Calculated properties

Q: What does PBEsol + Landauer transport give for substitutional Ru on Al sites at the Σ27 (1 -4 1)/(-11 -4 5) asymmetric grain boundary (35.4°) of CsCl-type RuAl (3.53 antisite defects per nm², lowest-energy structure found) (remark: the same calculation in r2SCAN missed its lab check on pure metals' clean boundaries; without spin, though a magnetic state lies lower)?
A: The ASR (area-specific resistance) is 1.67 fΩ m², the average electron reflection coefficient, incident from the (1 -4 1) grain is 68.7 %, the average electron reflection coefficient, incident from the (-11 -4 5) grain is 69.6 % and the Landauer conductance per unit area is 0.4131 ×10¹⁵ S/m².

Task: estimate the PBEsol with spin–orbit coupling + Landauer transport result for the fcc Cu(111) / bcc W(110) junction (listed from the bottom up, matched at 10:8 surface cells, strained by up to 1.2%, each crystal's close-packed rows turned from the last one's by 6°) (remark: the same calculation in r2SCAN missed its lab check; an idealized interface).
Answer: ASR (area-specific resistance) 2.76 fΩ m², average electron reflection coefficient, incident from the bottom Cu 76.7 %, ⟨R⟩ for electrons impinging from the top W lead 66.4 % and Landauer conductance per unit area 0.2590 ×10¹⁵ S/m²

Q: What does LAK + Landauer transport give for the C54 TiSi2(001) / 7 atomic planes of Ti-terminated rock-salt TiN(111) / C54 TiSi2(001) junction (lowest layer first, 2D unit cells matched 3:7:3, largest strain 3%, 18° then 18° between close-packed rows of neighboring crystals, shortest axis a, longest axis c) (remark: the same calculation in r2SCAN missed its lab check on sharp joins of pure metals; an idealized interface)?
A: The ASR (area-specific resistance) is 3.08 fΩ m², the average probability of electron reflection is 62.7 % and the Landauer conductance per unit area is 0.2035 ×10¹⁵ S/m².

Q: What does r2SCAN + Landauer transport give for Si substituting for Mo at the asymmetric 60° grain boundary (-9 3 4)/(-5 -1 20) in C11b MoSi2 (1.66 antisite defects per nm², lowest-energy structure found) (remark: this method missed its lab check on pure metals' clean boundaries; sensitive to the cell, as the crystal has few channels)?
A: The ASR (area-specific resistance) is 77.1 fΩ m², the average electron reflection coefficient, incident from the (-9 3 4) grain is 90.0 %, the average electron reflection coefficient, incident from the (-5 -1 20) grain is 91.5 % and the Landauer conductance per unit area is 0.01177 ×10¹⁵ S/m².

Task: estimate the PBEsol with spin–orbit coupling + Landauer transport result for the Σ29 (730)[001] symmetric tilt grain boundary in bcc Ta (remark: the same calculation in r2SCAN missed its lab check).
Answer: ASR (area-specific resistance) 0.746 fΩ m², average probability of electron reflection 57.2 % and Landauer conductance per unit area 0.7671 ×10¹⁵ S/m²

Q: What does r2SCAN + Landauer transport give for the Σ9 (110) twist grain boundary in fcc Al (remark: this method missed its lab check)?
A: The ASR (area-specific resistance) is 0.481 fΩ m², the average probability of electron reflection is 39.7 % and the Landauer conductance per unit area is 0.8247 ×10¹⁵ S/m².

Task: estimate the PBEsol + Landauer transport result for the bcc Mo(110) / 4 atomic planes of W2N (fcc metal with ordered N in half of its octahedral holes)(001) / bcc Mo(110) junction (bottom-to-top order, 8:3:8 commensurate interface supercell (surface cells per layer), max. strain 2.6%, layer-to-layer twist of close-packed rows 8°, then 8°) (remark: the same calculation in r2SCAN missed its lab check on sharp joins of pure metals; an idealized interface; a layer is distorted or partly rebuilt; a lower structure may exist).
Answer: ASR (area-specific resistance) 2.19 fΩ m², average probability of electron reflection 72.5 % and Landauer conductance per unit area 0.3313 ×10¹⁵ S/m²

Q: What does PBEsol + Landauer transport give for the rock-salt TiN(001) / Al-terminated θ-CuAl2(110) junction (stack given from the bottom upwards, 12:5 matched surface cells, coherency strain up to 2.2%, azimuthal misorientation 16° between successive crystals' close-packed rows) (remark: the same calculation in r2SCAN missed its lab check on sharp joins of pure metals; an idealized interface; may not be converged; a lower structure may exist)?
A: The ASR (area-specific resistance) is 1.92 fΩ m², the average electron reflection probability R from the lower TiN side is 69.3 %, the R̄ (incident from the upper CuAl2) is 63.1 % and the Landauer conductance per unit area is 0.3439 ×10¹⁵ S/m².